DFT results

Compound, Symmetry, System, Method, Remark, G_ball/W (ΔEF = -0.2 eV) [G₀/nm], G_ball/W (ΔEF = -0.1 eV) [G₀/nm], G_ball/W (ΔEF = +0.1 eV) [G₀/nm], G_ball/W (ΔEF = +0.2 eV) [G₀/nm]
Ir, Fm-3m, "free-standing (111) slab, 1.78 nm thick,, 8 atomic planes, ordered array of 7.8 F adatoms per nm² on the upper surface, at 300 K, current flow in the [1-21] direction", RPBE on rescaled r²SCAN geometries, not checked against measurements, 36.0, 34.7, 34.1, 34.2